Task: estimate the r2SCAN+U result for manganese indium chromium oxide (MnIn2CrO6) in P1.
Answer: shear modulus 77.6 GPa, Young's modulus 204 GPa, Poisson ratio 0.31, density 6.41 g/cm³, hydrostatic bulk modulus 174 GPa and universal anisotropy index 0.22

Task: estimate the r2SCAN+rVV10 result for Ag2CdIBr3 in P1.
Answer: electron density of states mass 0.27 m_e, effective density of conduction states at 300 K 3.6e+18 per cm³, distance to the next conduction band 2.43 eV, hole mass 1.2 m_e, hole density of states mass 1.7 m_e and effective density of valence states at 300 K 5.4e+19 per cm³

Task: estimate the r2SCAN+rVV10 shifted to the HSE06 gap result for C22H30NiS4 in P-1.
Answer: refractive index at 589 nm (at 44° from a) 1.75, refractive index at 589 nm (at 17° from b) 1.81 and refractive index at 589 nm (at 41° from c) 1.92

Q: What does r2SCAN give for Rb2TiSi3O9 in P63/m?
A: The electron density of states mass is 15 m_e, the effective density of conduction states at 300 K is 1.4e+21 per cm³, the distance to the next conduction band is 0.00 eV, the hole mass is 4.4 m_e, the hole density of states mass is 9.1 m_e and the effective density of valence states at 300 K is 6.9e+20 per cm³.